{"formula": "Pt2SbSc2Sn", "sg": "P-4m2, #115", "case": "(100)-oriented surface", "xc": "r²SCAN", "surface formation energy [J m⁻²]": 1.39}
{"formula": "Ca7FeHf6N14", "sg": "P-1", "xc": "r²SCAN", "shear modulus G [GPa]": 128, "Young's modulus [GPa]": 308}